Simulation summary

When HfTeSe (#11) is calculated with r2SCAN+rVV10, the nearest neighbours (Hf–Se) is 2.66 Å and the nearest neighbours (Hf–Te) is 2.88 Å.
When Lu3U2O10 (#12) is calculated with r2SCAN+U, the sizes of spin moments (with spin-orbit coupling, U) is 0.45 μB and the net spin moment (with spin-orbit coupling) is 0.87 μB per formula unit.
When K2SnF8 (C2/m) is calculated with r2SCAN with spin–orbit coupling, the valence spin splitting is 0.00 meV, the valence spin splitting coefficient α is 0.00 eV Å, the conduction spin splitting is 0.00 meV and the conduction spin splitting coefficient α is 0.00 eV Å.
When FePd2F8 (#12) is calculated with r2SCAN+U, the elastic constant (C11) is 137 GPa, the elastic constant (C12) is 34.6 GPa, the elastic constant (C13) is 23.2 GPa, the elastic constant (C22) is 179 GPa, the elastic constant (C23) is 27.3 GPa and the elastic constant (C33) is 82.6 GPa.